DFT results

formula; symmetry; system; method; remark; result
Si-terminated bare CoSi2(111) surface (outermost trilayer Si-Co-Si); -; reacted WCl6 (split into Cl5W (on Co and Si) and Cl (on Si)), surface coverage 0.91 nm⁻²; r2SCAN on r2SCAN+rVV10 geometries; other products may be lower; adsorbate-modified work function 5.72 eV
clean Ir(111) single-crystal surface; -; ordered monolayer of the alkyne C10H18 (R-C≡CH → RCC* + ½ H2, R = octyl), grafting density 4.49 molecules/nm², 2 per simulation cell; r2SCAN+rVV10 on rev-vdW-DF2 geometries; not checked against measurements; work function of the unfunctionalized surface 5.64 eV
4H-silicon carbide; -; C-Ga pair (C_Si–Ga_Si), 4H polytype, charge 0, Cs symmetry, local vibrational mode: the highest of 3, mostly of atoms other than the defect's C, in a phonon gap; RPBE at r2SCAN's lattice; its lab check passed, but had no case like this; ω_harm 713 1/cm
sinoite (disilicon dinitride oxide); -; P dopant on a Si site (P_Si), total spin moment of 1 μB in the 0 charge state and 0 μB in the -1 charge state; DD-r2SCAN; "one charge is never the lowest (negative U); it has rearranged away from the named sites; one vibration describes it poorly; such barriers missed their lab check, and real ones can be far lower"; "electron capture barrier Eb (classical, CCD, initial charge state q = 0) 0.17 eV; Marcus barrier for conduction-band electron capture by the 0 charge state 0.02 eV; non-radiative hole-capture barrier by Marcus theory, starting from charge state -1 0.42 eV"
a regular O atom (as a self-trapping site) near the interface of amorphous HfO2 on amorphous SiO2; -; 1.1 Å into the amorphous HfO2 from interface 1, at a site bonded to 2 Hf; hybrid DFT (HSE06); "one site in one model; this method missed its lab check"; 17O isotropic hyperfine interaction at the main spin-bearing atom, charge state +1 -41.4 MHz
alpha-Al2O3; R-3c; Au on Al's site, charge -1, spin 1/2, about C1 symmetry; DD-PBE0 on HSE06 geometries; -; "sum of Al atomic spin populations 0.00 electrons; sum of Au atomic spin populations 0.59 electrons; sum of O atomic spin populations 0.41 electrons"
fluorinated monoclinic HfO2(001), with 7.6 bridging F per nm², then modified (added HF: 0.9 per nm²); -; recoil ejection of HfF3 from the surface, outward-normal kick to the whole HfF3 group incl. shared ligands, 4 Hf-O and 2 F-Hf bonds to the surface, Hf 1.74 Å below the highest atom, 1.06 nm² cell, 0 K; HSE06 on r2SCAN geometries; not checked against measurements; E_removal (neutral HfF3 to infinite separation, unrelaxed) 13.71 eV
MgZnSe2; P-4m2; K on Zn's site, an ordered alloy; DD-RSH-CAM; "a lower state may be missing; a charge may not be stable; this method missed its lab check"; "(+/0) level relative to the valence band maximum 0.85 eV; (+/0) level's depth below the conduction band minimum 2.90 eV; (0/-) level relative to the valence band maximum 0.87 eV; (0/-) level's depth below the conduction band minimum 2.88 eV"
amorphous In-Ga-O with In:Ga = 1:1; -; "O atom (bonded to 2 In and 1 Ga; 2.77 Å from the defect) at an O vacancy holding one H (charge +1; as H on metal; the missing O was bonded to 1 In and 2 Ga; nearest metals Ga at 1.6 Å, In at 2.1 Å, Ga at 2.1 Å, In at 3.5 Å and Ga at 3.7 Å)"; DFT (r2SCAN); "such values missed their lab check; a learned potential made the glass"; "nuclear quadrupole coupling constant C_Q of ¹⁷O 5.64 MHz; quadrupolar asymmetry 0.20"
amorphous HfO2 between TiN(001) electrodes with 5.2 more O per nm²; -; "Ti atom (bonded to 5 N at 2.00 to 2.13 Å and 1 F at 2.17 Å; bonded to the added F; 4.1 Å into the electrode from the electrode's other outer plane) at interstitial F (2.3 Å into the electrode from the electrode's outer plane) in a stack"; PBEsol ΔSCF on r2SCAN geometries; "atoms' shifts narrowly missed their lab check; one small model of the interface; the stack has a lower, rebuilt form; includes a wider rearrangement of the stack; atoms move off their sites; a lower structure may be missing"; "Ti 2p chemical shift relative to the same atom in the absence of the defect -0.09 eV; Ti 2p binding-energy shift excluding final-state screening, vs. the same atom with no defect -0.07 eV; core-hole screening contribution to the Ti 2p shift with respect to the same atom in the absence of the defect -0.02 eV"
ZB gallium arsenide; -; Ga-Te pair (Ga_As–Te_As), charge 0, spin 1/2, about Cs symmetry, nucleus: As with 4 Ga at 2.46 to 2.47 Å, 3.99 Å from the atom with the most spin; hybrid DFT (HSE06); "the isotropic part lacks core polarization; in a test radical the isotropic part was over 25% off the all-electron value"; "⁷⁵As isotropic hyperfine coupling constant a_iso 55.1 MHz; ⁷⁵As anisotropic hyperfine constant b (A∥ = a + 2b) 23.4 MHz"
the reaction Si(CH3)(CHCH2)* → SiCH3* + CH2CH* on Al/Cu-terminated η2-CuAl(001) (axes b < c < a); -; -; rev-vdW-DF2; not checked against measurements; ΔrE for separately adsorbed species 0.23 eV
hydroxylated wurtzite ZnO(10-10), with 3.0 terminal OH, 3.0 bridging OH and 3.0 H2O per nm²; -; etch step *Zn + *OH + HBr(g) → *Zn-Br + H2O(g) (HBr turning OH into H2O), cell area 1.34 nm²; HSE06-D3(BJ)//r2SCAN+rVV10; "not checked against measurements; no saddle was found"; effective barrier (largest energy rise from an earlier to a later state along the pathway, including desorption) 0.47 eV
interstitially incorporated Ni in amorphous Zn2SiO4; -; +2 charge state, Fermi level at the middle of the gap, averaged over supercells using the most stable site in each; HSE06 on r2SCAN geometries; "not checked against measurements; a learned potential made the glass"; incorporation energy relative to an isolated Ni atom -4.75 eV
Al; Fm-3m; Mn-Ti pair (Mn on Al's site and Ti on Al's site), 108-site supercell; RPBE on rescaled r2SCAN geometries; "not checked against measurements; may not be converged with the k-mesh; only an order of magnitude, with no vibrational entropy"; "base-10 logarithm of the mass-action constant for pair formation at 100 °C (dilute solution, concentrations per host atom) 2.1; base-10 logarithm of the mass-action constant for pair formation at 400 °C (dilute solution, concentrations per host atom) 1.8"
V_O near the interface of amorphous SiO2 deposited on monolayer MoS2; -; 3.2 Å into the amorphous SiO2 from interface 1, total charge +1, reaction: Si-H-Si → Si-Si + H on a nearby anion; HSE06+D3(BJ) + transition-state theory with a kT/h prefactor; "one path at one site in one model; the products have a lower arrangement; not checked against measurements"; "log10(k_reverse [s⁻¹]) at 125 °C, incl. ZPE -8.4; log10(k_reverse [s⁻¹]) at 400 °C, incl. ZPE 0.5"
Cu substituting for Ni at the coincidence interface of NiAl(110) with N-terminated wurtzite AlN(000-1); -; preferred site, area per solute 0.93 nm², surface cell ratio 8:11, relative rotation 12.4°, residual AlN strain 3.7% / -2.7%; DFT (r2SCAN); an idealized interface, with no sites tried inside the AlN; "nearest N neighbor distance of the Cu solute 1.99 angstrom; nearest Al neighbor distance of the Cu solute 2.39 angstrom; nearest Ni neighbor distance of the Cu solute 2.68 angstrom; Bader partial charge of the Cu impurity atom -0.45 e; on-site moment of the Cu solute by Hirshfeld population analysis 0.00 μ_B; copper solute atomic volume from Voronoi analysis 14.2 Å^3"
reactant complex of the gas-phase abstraction Cu(dmap)2 + OH → Cu(CH3N(CH3)CH2C(CH3)O)(dmap) + H2O; -; "singlet; dmap: 1-dimethylamino-2-propoxide"; ωB97X-D3(BJ); -; "carbon–hydrogen distance for the bond that the reaction cleaves 1.11 angstrom; Mayer bond order of the C–H bond broken in the reaction 0.90; d(O–H) for the bond formed by the reaction 2.33 angstrom; O-H Mayer bond order (bond formed by the reaction) 0.00"
rhodium; Fm-3m, No. 225; (111) cleavage through a layer of substitutional Hf on Rh sites, Hf coverage 4.0 atoms nm⁻² or 1 per 4 primitive 1×1 cells, no net cell charge, cleavage through a 2.19 Å interlayer gap; RPBE on rescaled r2SCAN geometries; "the same calculation in r2SCAN missed its lab check; may be of another magnetic state"; "change in relaxed ideal work of fracture per Hf atom (energy at the new surface minus that in the bulk, negative if embrittling) 0.14 eV; relative change in relaxed W_sep vs. the pure crystal 2.4 %"
amorphous multicomponent oxide with In, Ga and Zn cations in a mole ratio of 2:1:3; -; O atom (neighbours Zn at 1.94 Å (which has 5 O), Zn at 1.95 Å (4 O), Zn at 1.98 Å (4 O), Ga at 2.24 Å (5 O)), quenched, defect-free, sample ID 5, 1 eV broadening applied, energy calibrant: measured ZnO peak; r2SCAN with a full core hole; "such values missed their lab check; a learned potential made the glass"; "O K-edge absorption onset at a cross section of 0.25 Mb 532.10 eV; centroid energy of the O K-edge absorption spectrum between 528 and 548 eV 538.59 eV; energy position of peak 1 of 2 in the O K-edge X-ray absorption near-edge structure 534.7 eV; E_peak (O K-edge XAS, 2nd of 2 peaks) 541.9 eV"
amorphous In-Ga-O with In:Ga = 1:2; -; "O atom (neighbours Ga at 1.77 Å (which has 4 O), In at 2.13 Å (4 O), In at 2.14 Å (6 O); 2.95 Å from the defect) at an O vacancy (charge 0; the missing O was bonded to 3 Ga; nearest metals Ga at 1.5 Å, In at 2.2 Å, Ga at 2.8 Å, Ga at 2.9 Å and Ga at 3.4 Å), 1 eV smearing, energy calibration from the experimental ZnO peak position"; r2SCAN with half a core hole; "not checked against measurements; a learned potential made the glass"; "O K-edge XANES peak height (absolute cross section, peak 1 of 2) 0.91 Mb; O K-edge XAS intensity at the top of peak 2 of 2 (as a cross section) 1.03 Mb"
the reaction H2* → 2 H* on Al/Cu-terminated θ-CuAl2(101); -; -; r2SCAN+rVV10//rev-vdW-DF2; "the same calculation in rev-vdW-DF2 missed its lab check; only an estimate, as no saddle converged"; "Ea from the adsorbed reactant 0.42 eV; transition-state energy relative to the gas-phase reactant 0.39 eV"
interstitial H in amorphous In-Ga-Zn oxide (In:Ga:Zn = 3:1:1); -; 168-atom sample no. 2; DD-PBE0; "a learned potential made the glass; the activation energy is too high, to judge by measurements"; long-range Em from the lowest-energy site in the +1 charge state 1.31 eV
bismuth adatom on silver (100); -; -; r2SCAN+rVV10; this method missed its lab check on metal adatoms; adsorption energy relative to the free atom (negative = bound) -2.864 eV